| Crystal | Symmetry | Case | Method | Remark | Result | lab value |
|---|---|---|---|---|---|---|
| Ga<sub>2</sub>Li<sub>2</sub>Se<sub>3</sub>S | Cm, No. 8 | - | PET-OMAD-S (machine-learned potential) | - | arithmetic mean of the Voigt and Reuss shear moduli 15.64 GPa; VRH Young's modulus 41.16 GPa; Γ-point frequency of the computational cell's topmost phonon branch 460.9 cm^-1; mixing energy relative to LiGaS<sub>2</sub> and LiGaSe<sub>2</sub> in the R3m structure 28.16 meV per atom; ν<sub>VRH</sub> 0.316; longitudinal acoustic velocity (polycrystalline average) 3.821 km s⁻¹ | - |
| KTaO3 | Pm-3m | neutral Ta vacancy, 35-atom cell, from the pure elements | PET-OMat-S (machine-learned potential) | - | defect formation energy 17.64 eV | - |
| Ge<sub>2</sub>SiN<sub>4</sub> | R3m, No. 160 | neutral Si vacancy (V<sub>Si</sub>) (6-fold site), 28 atoms/cell | HSEsol | - | calculated largest eigenvalue gap in the neighborhood of the Fermi level 0.801 eV; calculated energy gap between occupied and unoccupied states 0.000 eV; total magnetic moment per cell 4 μB; maximum site-projected spin moment 0.487 μB | - |
| (100)-oriented Co<sub>4</sub>Ir surface | C2/m, No. 12 | 10.9-Å-thick slab | GGA-PBE | - | surface energy 2.23 J/m^2 | - |
| (100)-oriented B<sub>2</sub>Te<sub>5</sub> surface | I4/m, No. 87 | 11.5-Å-thick slab | GGA-PBEsol | - | EA 4.33 eV | - |
| Pd3PtTe4 | P-3m1 | - | SevenNet-0 (machine-learned potential) | - | enthalpy of formation -0.37 eV/atom | - |
| Cd2MgS3 | P3m1 | Cl substituting for S (next to 1 Cd and 3 Mg), 1 in 12 | GGA-PBEsol | - | substitutional energy 0.82 eV | - |
| PtTa2S2Se4 | - | sheet | GGA-PBEsol | doubtful | E<sub>vac</sub> − E<sub>F</sub> 5.35 eV | - |
| (010)-oriented OsSbSe surface | P2<sub>1</sub>/c, No. 14 | 6.3-Å-thick slab | GGA-PBE | - | E<sub>vac</sub> − E<sub>VBM</sub> 4.65 eV | - |
| Mo3InTe3 | P63/m | (0001) surface, 9.1 Å film | LDA | - | EA 4.67 eV | - |
| alpha-quartz SiO2 | P3121 | (0001) surface, 11.0 Å film | PBE0@PBE | - | EA 3.85 eV | SiO2 (amorphous): electron affinity 0.9 eV (300 K, approximate) |
| As<sub>4</sub>P<sub>3</sub>I<sub>3</sub> | Cm, No. 8 | atomically thin sheet, thickness 1 layer | PBE+D3(BJ) | - | mean nearest-neighbour distance 2.550 Å; vertical distance between the top and bottom atoms 6.058 Å; a 3.776 Å; lattice parameter b 8.646 Å | - |
| (001)-oriented MnMgGe surface | P4/nmm, No. 129 | 19.3-Å-thick slab | GGA-PBE | doubtful | near-E<sub>F</sub> spin polarization -27.32 % | - |
| ZnGeP<sub>2</sub> | P-4m2, No. 115 | neutral Zn vacancy (V<sub>Zn</sub>), 32 atoms/cell | GGA-PBE | doubtful: the moment doesn't fit the electron count, so bands are partly filled on this k-mesh | calculated energy gap between occupied and unoccupied states 0.000 eV | - |
| (10-10)-oriented IrMn<sub>3</sub> surface | P6<sub>3</sub>/mmc, No. 194 | 8.8-Å-thick slab | revPBE | doubtful | density of states N(E) averaged over approximately E<sub>F</sub> ± 0.2 eV 0.981 states/eV per atom | - |
| (001)-oriented Ge surface | - | film thickness: 17.1 Å, termination: H | GGA-PBEsol | - | EA 3.78 eV | - |
| TiGeO<sub>4</sub> | I4<sub>1</sub>/a, No. 88 | - | HSE | - | calculated bandgap 4.26 eV | - |
| Ga<sub>4</sub>In<sub>2</sub>SeS<sub>5</sub> | Cm, No. 8 | atomically thin sheet, 2 monolayers | PBEsol+D3(BJ) | - | calculated direct gap E<sub>g</sub>,dir 1.523 eV | - |
| ordered Ga<sub>0.2</sub>Al<sub>0.8</sub>P | I-4, No. 82 | - | GGA-PBE | - | c<sub>13</sub> 59.55 GPa; c<sub>33</sub> 125.5 GPa; c<sub>44</sub> 61.42 GPa | - |
| (0001)-oriented hexagonal GeO<sub>2</sub> surface | - | 17.1-Å-thick slab | r2SCAN+SOC | - | E<sub>vac</sub> − E<sub>VBM</sub> 8.75 eV | - |
| VSiC<sub>2</sub> | R3m, No. 160 | Sc substitutional on vanadium (Sc<sub>V</sub>), site fraction 1/7 | GGA-PBEsol | - | a 3.118 Å; c-axis length 15.86 Å; ⟨d⟩ from the doped site to its 4 NNs 2.164 Å; relative change in volume per atom 2.207 % | - |
| Fe2O3 | R-3c | (0001) surface, 6.6 Å film | GGA-PBEsol | - | density of states N(E) averaged over approximately E<sub>F</sub> ± 0.2 eV 0.788 states/eV per atom; near-E<sub>F</sub> spin polarization -92.68 %; maximum site-projected spin moment 3.445 μB | - |
| ordered Si<sub>0.5</sub>Ge<sub>0.125</sub>Sn<sub>0.375</sub> | Pm, No. 6 | - | GGA-PBE | - | mean atomic volume 26.3 Å^3/atom | - |
| MnFeIn4O8 | F-43m | - | GGA-PBEsol | not the ground state | enthalpy of formation -1.43 eV/atom | - |